First-principles data

RPBE//rev-vdW-DF2 run on cyclo-CH(O)CHCHCHCHCH_ads at the Rh(211) surface (remark: the same calculation in rev-vdW-DF2 missed its lab check) finished: formation energy w.r.t. H2O(g) + CH4(g) + H2(g) = 7.64 eV
HSE06 ΔSCF on r2SCAN geometries run on silicon-I, Te_{Si}–Ga_{Si} complex, charge +1, atom: Te with 3 Si at 2.60 Å and 1 Ga at 2.72 Å, part of the defect (remark: such values missed their lab check, which had only other elements; one k-point can split like atoms by about 0.3 eV) finished: Te 3d core-level shift with respect to Te_Si in the +2 charge state = -0.60 eV